Computed values

CLYC (YLiCs2Cl6) | r2SCAN+rVV10 | magnetic moment 0.00 μB/atom
Ba11Te9F4 (R-3m) | r2SCAN+rVV10 | magnetic moment 0.00 μB/atom
B2 MoTa | r2SCAN+rVV10 | magnetic moment 0.00 μB/atom
Hg2Ti2N (#164) | DFT (r2SCAN) | magnetic moment 0.00 μB/atom
ZrNa2F6 (#189) | DFT-PBEsol | magnetic moment 0.00 μB/atom
scheelite-type TcAgO4 | DFT (r2SCAN) | magnetic moment 0.00 μB/atom
Sn4Au3Cs (#164) | DFT (r2SCAN) | magnetic moment 0.00 μB/atom
ZnO (P42/mnm) | r2SCAN+rVV10 | magnetic moment 0.00 μB/atom [experimental value: ZnO (P63mc): saturation moment per atom 0.0045 μB (298 K, defect-induced, 480 nm sputtered oxygen-tuned film; thicker films diamagnetic, SQUID magnetometry)]
BiTlO2 (#13) | r2SCAN+rVV10 | magnetic moment 0.00 μB/atom
anti-Ruddlesden–Popper Ca4As2O (I4/mmm) | DFT (r2SCAN) | magnetic moment 0.00 μB/atom
NiZrSc (#69) | DFT (r2SCAN) | magnetic moment 0.00 μB/atom
δ′-Al3Li | r2SCAN+rVV10 | magnetic moment 0.00 μB/atom